Simulation summary

WCr, (001)-oriented film, approximately 12 Å thick | MS-PBEl | average DOS within approximately ±0.2 eV of the Fermi level: 0.981 states/eV per atom
RhTaO4 in P2/c, Ir substituting for Rh, 1 in 4 | r2SCAN+rVV10 | substitution energy: 0.80 eV
RuRh3 in I4/mmm, (100) surface, 7.5 Å film | r2SCAN | mean nearest-neighbour distance: 2.595 Å | slab thickness d between the centres of the outermost atoms: 5.624 Å | minimum interatomic distance: 2.569 Å
Hf2AlN in R-3m, neutral Hf vacancy, vs. pure elements, 28 atoms/cell | PET-OMAD-S (machine-learned potential) | ΔE_f: 2.63 eV
Mn2HfWO8(010) slab in Cmmm, t_film = 7.0 Å | r2SCAN (remark: not the ground state) | largest on-site spin moment: 3.445 Bohr magnetons
Ir4Ni(100) slab in I4/m, t_film = 8.9 Å | r2SCAN | surface formation energy: 3.37 J m⁻²
wurtzite magnesium telluride, Mg-site Na, substitution level 1/18 | PBEsol (remark: doubtful) | net spin magnetisation per cell: 0.280 Bohr magnetons | largest on-site spin moment: 0.033 Bohr magnetons
Ba2Pt6SnGe in C2/m, neutral Ba vacancy, vs. pure elements, 30 atoms/cell | PBEsol | ΔE_f: 4.54 eV
SrScAgTe3(100) slab in P21/m, t_film = 16.2 Å | HSE06 | calculated minimum direct band gap: 1.326 eV
Ca4ZnAl(110) slab in P4/mmm, t_film = 10.4 Å | OFR2 | E_vac − E_F: 2.97 eV
LaPdP(11-20) slab in P63/mmc, t_film = 4.2 Å | r2SCAN+SOC (remark: doubtful: it includes the strain energy of another functional's geometry) | surface formation energy: 1.26 J m⁻²
TiMo3(010) slab in Cmmm, t_film = 9.0 Å | r2SCAN | E_vac − E_F: 4.61 eV
ScNiSn in F-43m, (110) surface, 4.3 Å film | LDA | surface formation energy: 1.70 J m⁻²
Hf4ZrRh in P4/mmm | r2SCAN | average DOS within approximately ±0.4 eV of the Fermi level: 1.006 states/eV per atom
Hf2Ti4In2C(101) slab in I4/mmm, t_film = 9.8 Å | PBEsol | E_vac − E_F: 4.34 eV
Ru3Ni2Al5 in P2/m | PBEsol | average DOS within approximately ±0.4 eV of the Fermi level: 0.316 states/eV per atom
YCu4Zn2 in I4/mmm | PBEsol | C33: 219.3 GPa | C44: 33.33 GPa | Poisson's ratio (Hill): 0.340 | polycrystalline longitudinal sound velocity: 4.679 km/s | v_t (polycrystal): 2.303 km/s | Debye characteristic temperature from elastic data: 318.2 K
Ba2GaSn6(110) slab in Fm-3m, t_film = 10.8 Å | HSE06 | average DOS within approximately ±0.2 eV of the Fermi level: 0.507 states/eV per atom
Cu2ZnSnS4 in Pmn21, Pb substituting for Sn, 1 in 4 | r2SCAN | unit-cell parameter a: 7.639 Å | lattice constant b: 6.638 Å | lattice constant c: 6.324 Å | mean distance between the dopant and its 4 nearest neighbours: 2.576 Å | relative change in volume per atom: 1.085 %
CaRh2O6 in P-31m | r2SCAN | unit-cell parameter a: 5.154 Å | lattice constant c: 4.939 Å
Ti2Co7 in Fmmm | EAM (force field) | lowest q = 0 optical phonon frequency ν_opt (minus sign if imaginary): 59.90 1/cm
YNiGa2(001) slab in Cmcm, t_film = 6.6 Å | r2SCAN | E_vac − E_F: 4.10 eV
SiO2 in P212121, Au substituting for Si (site 2 of 2), 1 in 16 | r2SCAN | net spin magnetisation per cell: 1 Bohr magnetons | largest on-site spin moment: 0.271 Bohr magnetons
TiIrGe in Pnma, neutral Ir vacancy, vs. pure elements, 24 atoms/cell | PBEsol | ΔE_f: 1.63 eV
MoFe2Pt3 in P4/mmm | EAM (force field) | lowest q = 0 optical phonon frequency ν_opt (minus sign if imaginary): 54.85 1/cm
rock-salt SrO in Fm-3m, Pb substituting for Sr, 1 in 16 | LDA (remark: doubtful: it includes the strain energy of another functional's geometry) | substitution energy: 3.61 eV
ordered HfAs0.5P0.5 in R3m, neutral Hf vacancy (site 2 of 2), vs. pure elements, 52 atoms/cell | r2SCAN | ΔE_f: 3.45 eV
ScIn2Ga4AlAs8 in Pm | r2SCAN | volume per atom: 24.9 Å^3/atom
ordered LuSe0.5S0.5 in P4/mmm | PET-MAD-S 1.6 (machine-learned potential) | B_0: 95 GPa
Mg4IrPtAl2 in P-6m2, Pt-site Ag, substitution level 1/4 | HSE06 | average DOS within approximately ±0.4 eV of the Fermi level: 0.340 states/eV per atom
CrRh3 in Pm-3m | LDA | average DOS within approximately ±0.2 eV of the Fermi level: 0.980 states/eV per atom | average band velocity magnitude at E_F: 4.645 10⁵ m/s | spin polarization around the Fermi energy: 39.93 % | largest on-site spin moment: 1.518 Bohr magnetons
Hf2Sn2S5Te3 in Cm | r2SCAN | unit-cell parameter a: 13.70 Å | lattice constant b: 7.402 Å | lattice constant c: 7.831 Å